Task: estimate the HSE result for a Fe-on-B substitution (Fe(B)) in cubic boron nitride (q = 0, S = 5/2, approximately Td symmetry).
Answer: total boron spin population 0.16 electrons, total iron spin population 3.94 electrons and total nitrogen spin population 0.90 electrons

Task: estimate the r2SCAN on HSE06 geometries result for a F–B defect pair (F(O)–B(Si)) in zircon-type hafnium silicate (q = +1, S = 1/2, approximate Cs symmetry).
Answer: total boron spin population -0.02 electrons, total fluorine spin population 0.00 electrons, total hafnium spin population -0.02 electrons, total oxygen spin population 1.04 electrons and total silicon spin population 0.00 electrons

Q: What does r2SCAN on HSE06 geometries give for a vacancy–B defect pair (V(O)–B(Mg)) in periclase (magnesium oxide) (q = 0, S = 1/2, approximate Cs symmetry)?
A: The total boron spin population is 0.49 electrons, the total magnesium spin population is 0.28 electrons and the total oxygen spin population is 0.23 electrons.